rhombohedral strontium lanthanum hafnium oxide (SrLa2HfO6) in R3
functional: r2SCAN meta-GGA
longitudinal piezoelectric e constant maximised over direction: 1.30 C/m²
longitudinal d_max: 11.7 pC/N
max. piezo charge constant d (shear mode): 10.4 pC/N
hydrostatic piezoelectric strain coefficient (magnitude): 10.4 pC/N
highest longitudinal piezoelectric coefficient g: 61.8 mV m/N
maximum k_t²: 7.6 %

tetragonal ordered MgTe0.5S0.5 in I-42d
functional: r2SCAN+rVV10 and r2SCAN
longitudinal piezoelectric e constant maximised over direction: 0.27 C/m²
longitudinal d_max: 5.5 pC/N
max. piezo charge constant d (shear mode): 9.8 pC/N
hydrostatic piezoelectric strain coefficient (magnitude): 0.0 pC/N
highest longitudinal piezoelectric coefficient g: 85.3 mV m/N
maximum k_t²: 1.4 %

monoclinic Hf(H2PO4)(PO4)·2H2O in P2_1
functional: r2SCAN+rVV10 and r2SCAN
longitudinal piezoelectric e constant maximised over direction: 0.16 C/m²

orthorhombic AsBaMgSbSr in Cmc2_1
functional: r2SCAN+rVV10 and r2SCAN
longitudinal piezoelectric e constant maximised over direction: 0.40 C/m²
longitudinal d_max: 12.8 pC/N
max. piezo charge constant d (shear mode): 28.1 pC/N
hydrostatic piezoelectric strain coefficient (magnitude): 0.7 pC/N
highest longitudinal piezoelectric coefficient g: 90.9 mV m/N
maximum k_t²: 2.1 %

wurtzite-stannite CZGS in Pmn2_1
functional: r2SCAN meta-GGA
longitudinal piezoelectric e constant maximised over direction: 0.15 C/m²
longitudinal d_max: 1.4 pC/N
max. piezo charge constant d (shear mode): 2.2 pC/N
hydrostatic piezoelectric strain coefficient (magnitude): 0.3 pC/N
highest longitudinal piezoelectric coefficient g: 15.2 mV m/N
maximum k_t²: 0.2 %

trigonal ordered Cd0.5Zn0.5Se in P3m1
functional: r2SCAN+rVV10 and r2SCAN
longitudinal piezoelectric e constant maximised over direction: 0.26 C/m²
longitudinal d_max: 6.9 pC/N
max. piezo charge constant d (shear mode): 12.6 pC/N
hydrostatic piezoelectric strain coefficient (magnitude): 1.0 pC/N
highest longitudinal piezoelectric coefficient g: 79.8 mV m/N
maximum k_t²: 1.0 %

Sr3As4 in Fdd2
functional: r2SCAN+rVV10 and r2SCAN
longitudinal piezoelectric e constant maximised over direction: 0.22 C/m²
longitudinal d_max: 4.0 pC/N
max. piezo charge constant d (shear mode): 8.7 pC/N
hydrostatic piezoelectric strain coefficient (magnitude): 2.2 pC/N
highest longitudinal piezoelectric coefficient g: 27.9 mV m/N
maximum k_t²: 0.5 %

monoclinic titanium vanadium oxide (TiV2O6) in Cm
functional: r2SCAN+U and HSE06
longitudinal piezoelectric e constant maximised over direction: 2.00 C/m²
longitudinal d_max: 8.6 pC/N
max. piezo charge constant d (shear mode): 12.8 pC/N
hydrostatic piezoelectric strain coefficient (magnitude): 8.1 pC/N
highest longitudinal piezoelectric coefficient g: 43.5 mV m/N
maximum k_t²: 5.1 %

rhombohedral zinc scandium aluminum oxide (Zn3ScAlO6) in R3m
functional: r2SCAN meta-GGA
longitudinal piezoelectric e constant maximised over direction: 0.29 C/m²
longitudinal d_max: 1.9 pC/N
max. piezo charge constant d (shear mode): 3.5 pC/N
hydrostatic piezoelectric strain coefficient (magnitude): 0.0 pC/N
highest longitudinal piezoelectric coefficient g: 18.6 mV m/N
maximum k_t²: 0.3 %

orthorhombic strontium magnesium tungsten nitride (SrMg2WN4) in Pmn2_1
functional: r2SCAN meta-GGA
longitudinal piezoelectric e constant maximised over direction: 0.78 C/m²
longitudinal d_max: 7.4 pC/N
max. piezo charge constant d (shear mode): 16.4 pC/N
hydrostatic piezoelectric strain coefficient (magnitude): 1.7 pC/N
highest longitudinal piezoelectric coefficient g: 74.7 mV m/N
maximum k_t²: 3.7 %

monoclinic Se2SrTe in Pm
functional: r2SCAN+rVV10 and r2SCAN
longitudinal piezoelectric e constant maximised over direction: 1.12 C/m²
longitudinal d_max: 28.3 pC/N
max. piezo charge constant d (shear mode): 72.2 pC/N
hydrostatic piezoelectric strain coefficient (magnitude): 19.8 pC/N
highest longitudinal piezoelectric coefficient g: 115 mV m/N
maximum k_t²: 5.9 %

orthorhombic strontium tetraborate in Pmn2_1
functional: r2SCAN meta-GGA
longitudinal piezoelectric e constant maximised over direction: 0.49 C/m²
longitudinal d_max: 1.5 pC/N
max. piezo charge constant d (shear mode): 2.3 pC/N
hydrostatic piezoelectric strain coefficient (magnitude): 2.8 pC/N
highest longitudinal piezoelectric coefficient g: 19.2 mV m/N
maximum k_t²: 0.9 %

tetragonal rubidium tetraperoxotantalate in I-42m
functional: r2SCAN meta-GGA
longitudinal piezoelectric e constant maximised over direction: 0.21 C/m²
longitudinal d_max: 8.6 pC/N
max. piezo charge constant d (shear mode): 26.7 pC/N
hydrostatic piezoelectric strain coefficient (magnitude): 0.0 pC/N
highest longitudinal piezoelectric coefficient g: 119 mV m/N
maximum k_t²: 1.3 %

orthorhombic ordered Hg0.5Zn0.5Te in Pmn2_1
functional: r2SCAN+rVV10 and r2SCAN
longitudinal piezoelectric e constant maximised over direction: 0.09 C/m²
longitudinal d_max: 2.4 pC/N
max. piezo charge constant d (shear mode): 3.8 pC/N
hydrostatic piezoelectric strain coefficient (magnitude): 0.2 pC/N
highest longitudinal piezoelectric coefficient g: 18.0 mV m/N
maximum k_t²: 0.1 %

monoclinic strontium lanthanum manganese oxide (Sr4LaMn5O13) in Pm
functional: r2SCAN+U and HSE06
longitudinal piezoelectric e constant maximised over direction: 0.20 C/m²
longitudinal d_max: 1.3 pC/N
max. piezo charge constant d (shear mode): 1.6 pC/N
hydrostatic piezoelectric strain coefficient (magnitude): 0.6 pC/N
highest longitudinal piezoelectric coefficient g: 7.0 mV m/N
maximum k_t²: 0.1 %

tetragonal copper molybdenum telluride (Cu2MoTe4) in I-42m
functional: r2SCAN+rVV10 and r2SCAN
longitudinal piezoelectric e constant maximised over direction: 0.05 C/m²
longitudinal d_max: 2.4 pC/N
max. piezo charge constant d (shear mode): 7.0 pC/N
hydrostatic piezoelectric strain coefficient (magnitude): 0.0 pC/N
highest longitudinal piezoelectric coefficient g: 21.4 mV m/N
maximum k_t²: 0.0 %

orthorhombic BLaSe3 in Pna2_1
functional: r2SCAN meta-GGA
longitudinal piezoelectric e constant maximised over direction: 0.28 C/m²
longitudinal d_max: 5.6 pC/N
max. piezo charge constant d (shear mode): 10.2 pC/N
hydrostatic piezoelectric strain coefficient (magnitude): 2.3 pC/N
highest longitudinal piezoelectric coefficient g: 45.1 mV m/N
maximum k_t²: 0.9 %

orthorhombic F2NiO4 in Pca2_1
functional: r2SCAN+rVV10 and HSE06
longitudinal piezoelectric e constant maximised over direction: 0.10 C/m²
longitudinal d_max: 2.3 pC/N
max. piezo charge constant d (shear mode): 2.9 pC/N
hydrostatic piezoelectric strain coefficient (magnitude): 0.6 pC/N
highest longitudinal piezoelectric coefficient g: 64.8 mV m/N
maximum k_t²: 0.6 %

ScRuSbO6 in P42nm
functional: r2SCAN and HSE06
longitudinal piezoelectric e constant maximised over direction: 0.28 C/m²
longitudinal d_max: 1.7 pC/N
max. piezo charge constant d (shear mode): 2.9 pC/N
hydrostatic piezoelectric strain coefficient (magnitude): 1.3 pC/N
highest longitudinal piezoelectric coefficient g: 12.9 mV m/N
maximum k_t²: 0.1 %

BaAs2 in Pc
functional: r2SCAN+rVV10 and r2SCAN
longitudinal piezoelectric e constant maximised over direction: 0.25 C/m²
longitudinal d_max: 5.7 pC/N
max. piezo charge constant d (shear mode): 11.0 pC/N
hydrostatic piezoelectric strain coefficient (magnitude): 0.6 pC/N
highest longitudinal piezoelectric coefficient g: 35.3 mV m/N
maximum k_t²: 0.6 %

tetragonal CuInS4Si in I-4
functional: r2SCAN meta-GGA
longitudinal piezoelectric e constant maximised over direction: 0.26 C/m²
longitudinal d_max: 4.6 pC/N
max. piezo charge constant d (shear mode): 14.8 pC/N
hydrostatic piezoelectric strain coefficient (magnitude): 0.0 pC/N
highest longitudinal piezoelectric coefficient g: 56.7 mV m/N
maximum k_t²: 0.9 %

orthorhombic SBT in Cmc2_1
functional: r2SCAN+rVV10 and r2SCAN
longitudinal piezoelectric e constant maximised over direction: 0.87 C/m²
longitudinal d_max: 19.2 pC/N
max. piezo charge constant d (shear mode): 46.9 pC/N
hydrostatic piezoelectric strain coefficient (magnitude): 4.5 pC/N
highest longitudinal piezoelectric coefficient g: 66.7 mV m/N
maximum k_t²: 3.2 %

tetragonal CdClO15Tl4V5 in P4
functional: r2SCAN meta-GGA
longitudinal piezoelectric e constant maximised over direction: 0.57 C/m²
longitudinal d_max: 27.0 pC/N
max. piezo charge constant d (shear mode): 21.3 pC/N
hydrostatic piezoelectric strain coefficient (magnitude): 21.3 pC/N
highest longitudinal piezoelectric coefficient g: 242 mV m/N
maximum k_t²: 11.4 %

rhombohedral bismuth magnesium manganese oxide (Bi2MgMnO6) in R3
functional: r2SCAN+U and HSE06
longitudinal piezoelectric e constant maximised over direction: 4.39 C/m²
longitudinal d_max: 39.2 pC/N
max. piezo charge constant d (shear mode): 73.1 pC/N
hydrostatic piezoelectric strain coefficient (magnitude): 22.8 pC/N
highest longitudinal piezoelectric coefficient g: 74.3 mV m/N
maximum k_t²: 26.0 %